Simulation summary

DFT (r2SCAN) gives PtSbS in Pca2₁ a bandwidth of hyperbolic dispersion of 0.17 eV, a chroma √(a*² + b*²) of 5, a lightness L* of 73, an a* value of 3, a yellowness (b*) of 4 and a lowest of the three principal plasma energies of 1.65 eV. r2SCAN+rVV10 gives HfSc₂Se₄ in P2/m a density of 6.30 g cm⁻³, a cohesive energy of the solid of 5.46 eV per atom and a DOS at E_F of 0.395 per eV per atom. r2SCAN+rVV10 gives Mo₂Rb₂O₇ in P2₁/c a net magnetic moment μ of 0.0 μB/atom. DFT (r2SCAN) predicts that TiZnRb₂O₄ in Cc has a density of 4.21 g cm⁻³, an energy above the lowest-energy combination of other phases of 6 meV atom⁻¹ and a cohesive energy of the solid of 4.75 eV per atom. an optimally tuned hybrid with spin-orbit coupling gives V₅Tl₃O₁₄ in P31m a computed electronic band gap of 3.2 eV. DFT (r2SCAN) predicts that cubic antiperovskite Ca3GeO in Pm-3m has a net magnetic moment μ of 0.0 μB/atom. r2SCAN+D4 predicts that Bi₃AsTe₃Se₃ in P3m1 has a density of 7.07 g cm⁻³. DFT (PBEsol) predicts that BaCeNi2P2 in P-3m1 has a bulk resistivity at room temperature of 52 μΩ cm. r2SCAN, of the electrons alone, at long wavelengths predicts that ScLiRb₂F₆ in Fm3̄m has a refraction index of 1.492 and a refractive index anisotropy (Δn) of 0.000. r2SCAN+rVV10 predicts that Ba₃Br₅F in Amm2 has a static relative permittivity of 11. vdW-DF3-opt2 predicts that LiNH₃I in Cmc2₁ has an E_form of -0.7 eV per atom. r2SCAN+rVV10, for one domain at 0 K predicts that AgGeBr₃ in R3c has an absolute value of the piezoelectric charge constant d_33 along the c axis of 31.9 pC/N. DFT (r2SCAN) predicts that YCa₂OF₅ in Imm2 has a volume per atom of 13 Å³/atom. PET-MAD, harmonic, on a structure that the potential relaxed and DFT didn't gives KO₂H₄Cl₃ in P2/m a minimum optical mode frequency at Γ from a machine-learning force field (MLFF, imaginary modes negative) of -76 cm⁻¹, a highest zone-centre mode wavenumber from an ML force field neglecting LO/TO splitting of 3772 cm⁻¹, a lowest vibrational wavenumber among modes that double the unit cell (machine-learned force field, negative when imaginary) of -40 cm⁻¹, a MLIP minimum phonon frequency ω_min (negative if imaginary, otherwise 0) of -76 cm⁻¹ and a maximum phonon frequency (machine-learning potential) of 3785 cm⁻¹. r2SCAN+rVV10 gives PtRb₂P₂ in Cmcm (element: Rb) a lowest phonon frequency ω_min across Γ (acoustic modes excluded) and the cell-doubling q-points in vdW-inclusive r2SCAN of 29 cm⁻¹. r2SCAN+D4 predicts that Ga₂S₃ in R3̄m has an electron density-of-states effective mass of 0.62 m_0, a smallest splitting between the lowest and next conduction bands near the conduction band minimum of 2.85 eV, a minimum directional electron effective mass of 0.24 m_0, a maximum directional electron effective mass of 0.34 m_0, an energy separation to the next conduction band at the CBM of 2.97 eV and a m*_DOS,h of 4.96 m_0.